Calculated properties

At the DFT (PBE) level, Co<sub>6</sub>Ga<sub>2</sub>HfNbTa<sub>2</sub> [P3m1] shows an average volume per atom of 13.6 Å3/atom.
According to DFT (PBEsol), CoFeNi [Imm2] ([010] axis strained uniaxially by -0.5%) has an average volume per atom of 10.7 Å3/atom.